1. BaBi2O4 (R-3m): vdW-DF3-opt1 volume per atom 17.7 A^3/atom